First-principles data

According to r2SCAN, a Ti₅Ge(010) slab [Cmmm] (12.7 Å slab) has a theoretical band gap of 0.00 eV.
According to r2SCAN, the (100) surface of CaPdPtGe2 [P4/nmm] (4.3 Å film) has a work function of 3.86 eV.
At the r2SCAN level, a Sn_{Nb} center in a sheet of PdNb₂Te₆ (sublattice concentration 1/6) shows a density of states within about 0.4 eV of the Fermi level of 0.339 states/eV per atom.
According to WC, a Sb_{Si} center in Cu₂CdSiSe₂Te₂ [C2] (sublattice concentration 1/5) has a theoretical gap between filled and empty levels of 0.000 eV.
According to PET-OMat-S (machine-learned potential), a Hf_{Ir} center in NbIr₃ [Pm3̄m] (sublattice concentration 1/24) has a substitution energy of 0.36 eV.
At the r2SCAN+rVV10 level, a neutral Hᵢ center in Y₂MnNiO₆ [C2/m] (pure-element reservoirs, 40-atom supercell) shows a defect formation energy of 3.20 eV.
At the optPBE-vdW level, a Mg_{Tl} center in TlGeI₃ [Pnma] (sublattice concentration 1/8) shows a substitution energy of 0.61 eV.
According to WC, a CoPt₃Ni₂(010) slab [Cmmm] (17.0 Å slab) has a net moment of 0.74 μB per atom.
At the PBEsol level, the (11-20) surface of BaCuSb [P63/mmc] (6.8 Å film) shows an electron affinity of 3.14 eV.
At the PBEsol level, an AlB₃N₄(112̄0) slab [R3m] (5.4 Å slab) shows an ionization potential of 5.48 eV.
According to PBEsol, β-sodium tetrahydroborate [P4₂/nmc] has a theoretical band gap of 6.00 eV.
According to HSE03, Mg₅In [Amm2] has a theoretical band gap of 0.00 eV.
According to PBE0, AlSiCN [P3m1] has a volume of 10.3 Å³ per atom.
At the HISS level, a sheet of CrSCl [P3m1] (2 layers) shows a largest spin moment on one atom of 3.048 μB.
According to PBEsol, a Zn_{Al} center (2-fold site) in BaNi₂Al₉ [P6/mmm] (sublattice concentration 1/18) has a substitution energy of 0.03 eV.
At the r2SCAN level, TlBO3 [R-3c] shows an energy of formation of -1.73 eV per atom.
According to AM05, Te substituting for P in MoPAs [C2/m] (1 in 12) (remark: doubtful: it includes the strain energy of another functional's geometry) has a substitution energy of 1.78 eV.
At the PBEsol level, Ca3Ag3As2Sb [P-62m] shows an elastic constant C44 of 43.17 GPa, a Poisson's ratio (Hill average) of 0.255, a longitudinal speed of sound in a polycrystal of 4.428 km/s, a transverse speed of sound in a polycrystal of 2.540 km/s and an elastic Debye temperature of 301.6 K.
At the PBEsol level, an In_{Tl} center in Li₂Tl [Cmcm] (sublattice concentration 1/12) shows a substitution energy of -0.11 eV.
At the PET-OMat-S (machine-learned potential) level, Ba4SbS2 [Cmcm] shows an energy of formation of -1.52 eV per atom.
At the HSE06 level, a PuRh₃(111) slab [Pm3̄m] (9.1 Å slab) shows a theoretical band gap of 0.00 eV. Experimentally, bulk PuRh3 (AuCu3 type, Pm-3m) has a band gap of 0 eV (metallic, no gap).
According to HSE06@PBE, a lead(II) sulfite(010) slab [P2₁/m] (10.6 Å slab) has an electron affinity of 2.73 eV.
At the HSE12s level, a Mg₄La₂IrRh(010) slab [Amm2] (6.2 Å slab) shows a density of states within about 0.2 eV of the Fermi level of 0.547 states/eV per atom.
According to r2SCAN, Ba2CaTi3F18 [Immm] has an energy of formation of -3.91 eV per atom.